r²SCAN+rVV10 run on PtBaSb₂ in Cmcm, #63 finished: calculated density = 8.59 g/cm^3, E_hull (compound itself excluded from the hull) = -26 meV per atom, energy of cohesion = 4.43 eV per atom, N(EF) = 0.32 per eV per atom
r²SCAN+rVV10 run on avogadrite (potassium fluoroborate) in Pnma, #62 finished: calculated density = 2.69 g/cm^3, E_hull (compound itself excluded from the hull) = -287 meV per atom, energy of cohesion = 5.08 eV per atom [experiment: density = 2.5 g/cm³ (avogadrite)]
r²SCAN run on RbHSe in P63mc finished: calculated density = 2.93 g/cm^3, E_hull (compound itself excluded from the hull) = 26 meV per atom, energy of cohesion = 2.67 eV per atom
r²SCAN+rVV10 run on Zr₂NaAsTe₂ in R3̄m, #166 finished: calculated density = 5.95 g/cm^3, E_hull (compound itself excluded from the hull) = -46 meV per atom, energy of cohesion = 4.77 eV per atom, N(EF) = 0.30 per eV per atom
r²SCAN run on Co₃MnScSi in P3m1, #156 finished: calculated density = 6.95 g/cm^3, energy of cohesion = 4.72 eV per atom, N(EF) = 0.397 per eV per atom
r²SCAN run on SnZnLa₂O₆ in P2₁/c, #14 finished: calculated density = 7.05 g/cm^3, E_hull (compound itself excluded from the hull) = 19 meV per atom, energy of cohesion = 5.74 eV per atom
r²SCAN run on scandium oxychloride in Pmmn, #59 finished: calculated density = 2.76 g/cm^3
r²SCAN run on AlRbGeO₄ in Pna2₁, #33 finished: calculated density = 3.65 g/cm^3, E_hull (compound itself excluded from the hull) = -24 meV per atom, energy of cohesion = 5.27 eV per atom
r²SCAN run on TiPb₃O₆ in R3, #146 finished: calculated density = 9.22 g/cm^3, energy of cohesion = 4.79 eV per atom
r²SCAN+rVV10 run on Ag₃TeI in Cc, #9 finished: calculated density = 7.28 g/cm^3, E_hull (compound itself excluded from the hull) = 40 meV per atom, energy of cohesion = 2.81 eV per atom
r²SCAN run on PdHf₂Sb₃ in P4̄m2, #115 finished: calculated density = 10.37 g/cm^3, E_hull (compound itself excluded from the hull) = 91 meV per atom, energy of cohesion = 4.61 eV per atom, N(EF) = 0.45 per eV per atom
r²SCAN+rVV10 run on NbInO₃ in R3̄, #148 finished: calculated density = 5.06 g/cm^3, E_hull (compound itself excluded from the hull) = 82 meV per atom, energy of cohesion = 5.90 eV per atom
r²SCAN+rVV10 run on Cu₄NaP₂ in R3̄m, #166 finished: calculated density = 5.46 g/cm^3, E_hull (compound itself excluded from the hull) = 37 meV per atom, energy of cohesion = 3.76 eV per atom, N(EF) = 0.22 per eV per atom
r²SCAN run on cubic nickel diphosphide in Pa3̄, #205 finished: calculated density = 4.98 g/cm^3, E_hull (compound itself excluded from the hull) = 10 meV per atom, energy of cohesion = 4.23 eV per atom, N(EF) = 0.06 per eV per atom [experiment: density = 4.86 g/cm³ (pyrite, 298 K)]
r²SCAN+rVV10 run on KLi2Ni2N2 in Cmmm finished: calculated density = 3.33 g/cm^3, E_hull (compound itself excluded from the hull) = -16 meV per atom, energy of cohesion = 3.70 eV per atom, N(EF) = 0.29 per eV per atom
r²SCAN run on 1T-platinum disulfide finished: calculated density = 7.03 g/cm^3, energy of cohesion = 4.31 eV per atom [experiment: density = 7.66 g/cm³ (298 K), cohesive energy = 4.25 eV per atom (heats of formation)]
r²SCAN run on Sn₂HgSrO₆ in Pmn2₁, #31 finished: calculated density = 8.00 g/cm^3, E_hull (compound itself excluded from the hull) = 50 meV per atom, energy of cohesion = 4.41 eV per atom
r²SCAN run on barium tellurite in Pna2₁, #33 finished: calculated density = 5.60 g/cm^3, E_hull (compound itself excluded from the hull) = 38 meV per atom, energy of cohesion = 4.62 eV per atom
r²SCAN run on Zr6PdPb2 in P-62m finished: calculated density = 8.71 g/cm^3, energy of cohesion = 5.25 eV per atom, N(EF) = 0.783 per eV per atom
r²SCAN run on CsCl-type MgLu finished: calculated density = 6.43 g/cm^3, E_hull (compound itself excluded from the hull) = -8 meV per atom, energy of cohesion = 3.06 eV per atom, N(EF) = 1.02 per eV per atom
PBE run on HgCuLuSe₃ in P6₃mc, #186 finished: calculated density = 7.40 g/cm^3, E_hull (compound itself excluded from the hull) = 48 meV per atom, energy of cohesion = 3.43 eV per atom
r²SCAN run on Cs2Pb2Si4O11 in C2/m finished: calculated density = 4.67 g/cm^3, E_hull (compound itself excluded from the hull) = 20 meV per atom, energy of cohesion = 5.53 eV per atom
r²SCAN run on TaNaH₄ in R3̄m, #166 finished: calculated density = 6.44 g/cm^3, E_hull (compound itself excluded from the hull) = 54 meV per atom, energy of cohesion = 3.23 eV per atom, N(EF) = 0.18 per eV per atom
r²SCAN+rVV10 run on baddeleyite-type NbON in P21/c finished: calculated density = 6.39 g/cm^3, E_hull (compound itself excluded from the hull) = -77 meV per atom, energy of cohesion = 6.86 eV per atom